DFT results

With r2SCAN+rVV10, we obtain for the 180° polarization domain wall on the (010) plane of orthorhombic Hf0.5Zr0.5O2 (space group No. 29, Pca2_1) (with the tetragonal pattern reversed and the polar layers shifted by half a cell, cations ordered in planes that alternate along c, at +1% biaxial strain across the polar axis) (remark: not checked against measurements) a difference in polarization between the two sides of the wall, O staying in its cation tetrahedron of 100.6 μC/cm2 and an expansion normal to the domain wall of 4 pm.

Calculations on the 180° polarization domain wall on the (010) plane of orthorhombic ZrO2 (space group No. 29, Pca2_1) (wall model: tetragonal pattern reversed, polar layers in register (local Pbca symmetry), ε_biaxial = -2% across the polar axis) with DFT (r2SCAN) (remark: not checked against measurements) yield a change in polarization across the wall, with oxygen crossing the cation plane of 130.9 μC/cm2.

Calculations on wurtzite AgI, 180° domain wall, (11-20) wall plane (armchair inversion domain boundary, -3% biaxial strain perpendicular to the c axis) with DFT (PBEsol) (remark: not checked against measurements) yield a polarization change across the domain wall of 50.4 μC/cm2.

With DFT (r2SCAN), we obtain for the 180° DW on (100) in tetragonal PbTiO3 (out-of-plane-polarized, biaxial in-plane strain ε_∥ = -1%) (remark: not checked against measurements) a polarization change across the domain wall of 244.9 μC/cm2.